First-principles data

At the RPBE//rev-vdW-DF2 level, Cu2P7 [C2/m] (remark: not checked against measurements) shows a ΔGf at T = 200 °C (harmonic, reference states: solid Cu, black P) of -0.130 eV/atom, a ΔGf at T = 300 °C (harmonic, reference states: solid Cu, black P) of -0.128 eV/atom and a ΔGf at T = 400 °C (harmonic, reference states: solid Cu, black P) of -0.126 eV/atom.
According to LC-ωPBE-D3(BJ)/SMD//B3LYP-D4, HF-induced Si–Cl bond rupture in Si(OH)3-Cl in aqueous media (3 further explicit waters, etchant at 1 mol/L, direct path with no adduct) (remark: this method missed its lab check) has a Gibbs free energy barrier at 25 °C (largest rise from the reactants or any preceding minimum) of 49.9 kJ mol⁻¹ and a common logarithm of the transition-state theory (TST) rate per bond per second in 1 molar etchant at 25 °C of 4.1.
At the ωB97M-V//r2SCAN+rVV10 level, the reaction O-H* + HfCl4 → O-HfCl3* + HCl at a full inhibitor layer of benzotriazole (bound by benzotriazole + OH* → C6H4N3* + H2O; 2.1 per nm²), less one molecule per cell, on a-SiO2 (4.1 OH/nm²) (1.45 nm² cell) (remark: not checked against measurements; one patch of a glass that a learned potential made; the reference layer relaxed to a lower form; the slab has a lower form) shows an ETS − E(separated reactants) of -0.28 eV, an ETS − EIS, with the adsorbed state as initial state (IS) of 1.28 eV, a transition-state energy difference between the inhibited and uninhibited surfaces (inhibited − uninhibited, each at its best site) of 0.44 eV, a ΔE, separated reactants → adsorbed products of -0.59 eV and a ΔE, separated reactants → separated products of -0.62 eV.
At the transition-state theory on r2SCAN-D4//PBE0-D3(BJ) level, the gas-phase reaction GaH2(NMe2) → GaH3 + MeN=CH2 (remark: not checked against measurements; the saddle lies below the separated products) shows a log10 of the first-order rate coefficient at the high-pressure limit, in s⁻¹, at 200 °C of -3.0, a log10 of the first-order rate coefficient at the high-pressure limit, in s⁻¹, at 300 °C of -0.1 and a log10 of the first-order rate coefficient at the high-pressure limit, in s⁻¹, at 400 °C of 1.9.
At the RPBE + Boltzmann transport with electron-phonon scattering level, AuCu3-type YIn3 [Pm-3m] (remark: the same calculation in r2SCAN missed its lab check on Hall coefficients for a constant mean free path) shows an ordinary Hall coefficient for ωcτ ≪ 1 at 295 K (RH < 0 for electrons) of -3.10 ×10⁻¹⁰ m³/C and a phonon-limited Hall mobility μH at 295 K of 20 cm² V⁻¹ s⁻¹.
According to LC-ωPBE-D3(BJ)/SMD//B3LYP-D4, aqueous-phase scission of the silicon–oxygen bond in Si(OH)3-OSiH3 (a molecular model for SiO2) by H2O2 (whose oxygen–oxygen bond stays intact) (3 further explicit waters, etchant at 1 mol/L, an alternative to the lowest path found, associative path) (remark: this method missed its lab check) has a Gibbs free energy barrier at 25 °C (largest rise from the reactants or any preceding minimum) of 95.9 kJ mol⁻¹.
At the r2SCAN+rVV10 level, the etch step F2(g) → F (on a further Ge) + F (on a further Si), with the surface's Ge-Si parted (the first reaction of F2 near the Si-Ge back bond of (*Ge)SiF3; once the site has reacted with 2 F2) on Si0.5Ge0.5(100)-2×1 capped with one F per dimer atom (at a site where one Ge atom starts bonded to Si at 2.36, Ge at 2.43, Ge at 2.44, Ge at 2.45 Å, 1.22 nm² cell) (remark: this method missed its lab check on barriers; another bond may react more easily; one random arrangement of the alloy; the saddle may be that of another motion) shows a forward activation barrier starting from the adsorbed reactant of 0.06 eV, a transition-state energy vs. reactants at infinite separation of -0.10 eV, a reverse reaction barrier of 7.57 eV and an overall barrier height, max(Ej − Ei) for state j after state i of 0.06 eV.
At the r2SCAN level, interstitial Ru diffusion in TiN [Fm-3m] shows a net Bader charge of the Ru atom in the transition state of 0.00 e, a transition-state ruthenium magnetic moment of 0.0 Bohr magnetons, a relaxation volume at the saddle point of 23.9 Å3, a shortest Ru-N interatomic distance at the saddle point of 1.91 Å and a shortest Ru-Ti interatomic distance at the saddle point of 1.97 Å.
At the PBEsol level, Ir-site Al at the [1-10] symmetric tilt Σ3 (112) grain boundary in CsCl-type IrAl (one antisite atom per 0.88 nm²) (remark: not checked against measurements) shows an impurity segregation energy at the most favourable site with respect to a substitutional lattice site in bulk IrAl (negative = exothermic) of -1.08 eV.
According to transition-state theory on RPBE with PBEsol's prefactor, one Co atom adsorbed on Mo(110) containing 25 at.% Co in the topmost layer (remark: not checked against measurements; the added element's arrangement is assumed) has a rate constant k_hop(25 °C) per path, easiest direction of 80 s⁻¹, a rate constant k_hop(100 °C) per path, easiest direction of 11000 s⁻¹, a rate constant k_hop(250 °C) per path, easiest direction of 3e+06 s⁻¹ and a rate constant k_hop(400 °C) per path, easiest direction of 6.6e+07 s⁻¹.
At the PBEsol on rescaled r2SCAN geometries level, a freestanding (10-10) thin film (t = 1.88 nm) of Ru [P6_3/mmc] (16 atomic layers, both faces Ru-terminated and cut 0.78 Å above the next layer) (remark: this method missed its lab check on elements' work functions) shows a work function of 4.90 eV.
According to r2SCAN+rVV10, Gd-doped polar orthorhombic HfO2 (Pca2₁) with Gd on 6.25% of cation sites and charge-compensating vacancies on 1.56% of O sites ((111) film at +1% biaxial strain, one quasi-random Hf30Gd2O63 cell) has a Born effective charge Z* of Gd (average) of 4.01 e, a Born effective charge Z* of Hf (average) of 5.17 e and a Born effective charge Z* of O (average) of -2.59 e.
According to optB88-vdW//r2SCAN+rVV10, tricarbonyl(trimethylenemethane)ruthenium adsorbed on a full inhibitor layer of (dimethylamino)trimethylsilane (bound by SiMe3(NMe2) + H* → SiC3H9* + C2H7N; 2.5 per nm²) on a-HfO2 (6.7 OH/nm²) (1.19 nm² cell) (remark: not checked against measurements; one patch of a glass that a learned potential made) has an adsorption energy for molecular (undissociated) adsorption, negative if favorable of -0.90 eV.
According to r2SCAN+rVV10, monoclinic P21/c Hf0.75Zr0.25O2 with 6.25% cation-site Sr doping and 3.12% of O sites vacant for charge compensation (stress-free, one quasi-random Hf23Zr7Sr2O62 cell) (remark: not checked against measurements) has a pseudocubic lattice parameter, shortest axis of 5.104 Å, an intermediate-length cell edge in the pseudocubic setting of 5.231 Å and a longest pseudocubic lattice parameter of 5.281 Å.
At the r2SCAN+rVV10 level, a C atom (in CH2O2; bonded to H and 2 O, and to Si of the surface) of reacted HCOOH (inserted into a surface Si-Si bond) on OH/H-terminated Si(100)-(2×1) (one of each per dimer, all OH on the same side of the dimer row) (coverage 0.85 per nm²) (remark: other products may be lower) shows a bond distance R(C–H) of 1.10 Å, a bond distance R(C–O) of 1.41 Å, a C(adsorbate)-Si(surface) bond distance of 1.94 Å and a height above the topmost non-hydrogen atom of the adsorbate-free surface of -0.1 Å.
According to HSE06, Pt on W's site in free-standing monolayer 2H-WSe2 (remark: such values missed their lab check) has a (-1/-2) level relative to the valence band maximum of 2.24 eV, a (-1/-2) level's depth below the conduction band minimum of -0.17 eV and a (-1/-2) transition level referenced to vacuum of -3.23 eV.
At the r2SCAN level, tetragonal Hf0.5Zr0.5O2 (P42/nmc) doped with nitrogen on 9.38% of the anion sites, charge-balanced by oxygen vacancies on 4.69% of the O sites (stress-free, one quasi-random Hf16Zr16O55N6 cell) (remark: not checked against measurements) shows a pseudocubic lattice parameter, shortest axis of 5.083 Å, an intermediate-length cell edge in the pseudocubic setting of 5.091 Å and a longest pseudocubic lattice parameter of 5.153 Å.
According to harmonic transition-state theory on r2SCAN+rVV10//rev-vdW-DF2, the MoSi2(10-11) surface reaction CH2CHCH* → CHCHCH* + H* (hexagonal crystal structure, Si-terminated slab) (remark: the same calculation in rev-vdW-DF2 missed its lab check on barriers) has a decadic logarithm of the forward rate coefficient in s⁻¹ at 200 °C of 7.7, a decadic logarithm of the forward rate coefficient in s⁻¹ at 300 °C of 8.5, a decadic logarithm of the forward rate coefficient in s⁻¹ at 400 °C of 9.2 and a 300 °C reverse rate constant per site at unit coverages, log10(k/s⁻¹) of 3.2.
According to PBE0-D3(BJ)/SMD//B3LYP-D4 with no outer waters, the aqueous conversion of [Y(C3H2O4)(H2O)5]⁺ (capped trigonal prismatic, singlet, ligand bound by 2 carboxyl O) to [Y(C3H2O4)(H2O)8]⁺ (tricapped trigonal prismatic, singlet, ligand bound by 1 carboxyl O) (balanced by liquid water; ligand, in any protonation state: malonate) (remark: not checked against measurements) has a standard Gibbs energy change at 25 °C of 39.1 kJ mol⁻¹.
At the r2SCAN level, N migration by the interstitial mechanism in 3C-SiC [F-43m] (path: the lowest for long-range travel, charge 0) (remark: a rival form or path lies close; not checked against measurements) shows an energy barrier to migration with the cell volume changed hydrostatically by -1.5% of 2.187 eV, an energy barrier to migration with the cell volume changed hydrostatically by +1.5% of 2.316 eV, an Em at -2% biaxial (001) in-plane strain, most favourable orientation of 2.022 eV, an Em at +2% biaxial (001) in-plane strain, most favourable orientation of 2.314 eV, a migration energy at -1% strain under uniaxial stress along [110], most favorable orientation of 2.130 eV and a migration energy at +1% strain under uniaxial stress along [110], most favorable orientation of 2.260 eV.
According to r2SCAN, C substituting for O (CO) in ordered Hf0.5Zr0.5O2 [Pc] (polar orthorhombic phase, Hf and Zr in alternate (001) planes, charge -2, at a 4-fold site of O, C1 symmetry, atom: the defect's C, with 2 Hf and 2 Zr as neighbours) has a largest wavenumber from the one-atom partial Hessian (rest of the lattice frozen) of 793 cm-1, an Einstein-oscillator wavenumber ν̃_E for one atom vibrating along its second-stiffest axis in an otherwise rigid lattice of 696 cm-1 and a lowest principal Einstein frequency of the atom with the rest of the lattice held fixed of 650 cm-1.
According to r2SCAN, a free-standing 0.61 nm thick (100) film of Al3Sc [Pm-3m] (3 atomic layers, both faces Al-terminated) (remark: not checked against measurements) has an energy per atom relative to the bulk crystal at 0 K (excess atoms referenced to Al metal) of 0.492 eV/atom and an excess energy per unit nominal surface area at 0 K with metallic aluminum as the reference for surplus atoms of 1.42 J m⁻².
According to unimolecular rate theory on r2SCAN-D4//PBE0-D3(BJ), gaseous AlHI2 (10 Pa in 100 Pa of N2) (remark: the same calculation in ωB97M-V missed its lab check on main-group rates) has a log₁₀ of the overall single-step unimolecular decomposition rate (s⁻¹) at 100 °C of -19.0, a log₁₀ of the overall single-step unimolecular decomposition rate (s⁻¹) at 200 °C of -12.6, a log₁₀ of the overall single-step unimolecular decomposition rate (s⁻¹) at 300 °C of -8.5, a log₁₀ of the overall single-step unimolecular decomposition rate (s⁻¹) at 400 °C of -5.7 and a temperature where the summed rate of all one-step unimolecular decomposition channels equals 0.01 s⁻¹ of 605 °C.
According to r2SCAN on HSE06 geometries, Zn substituting for Al (ZnAl) in corundum (Al2O3) (charge +1, spin 1, about C3 symmetry, nucleus: O with 4 Al at 1.86 to 1.99 Å, 3.81 Å from the atom with the most spin, mean of 3 alike) (remark: in a test radical the isotropic part was over 25% off the all-electron value) has a ¹⁷O Fermi contact term of -2.68 MHz and a ¹⁷O anisotropic HFCC A_aniso (A∥ = A_iso + 2A_aniso) of -2.49 MHz.